Calculated properties

[r2SCAN+rVV10] wurtzite-phase Ga₀.₆₇Sc₀.₃₃N(0001) layer between two iridium (111) contacts held at the same potential, 8 cation layers, ordered alloy with the minority cation in zigzag chains, fcc Ir electrodes strained to the film's in-plane lattice, abrupt interfaces, single domain, at the interface P points away from (remark: not checked against measurements): surface density of contacts between the film's N and the electrode's Ir = 12.9 per nm², minimum N(film)–Ir(electrode) interatomic distance d_min = 2.07 Å, average N(film)–Ir(electrode) contact distance = 2.19 Å, surface density of contacts between the film's Ga and the electrode's Ir = 9.4 per nm², minimum Ga(film)–Ir(electrode) interatomic distance d_min = 2.72 Å, average Ga(film)–Ir(electrode) contact distance = 2.96 Å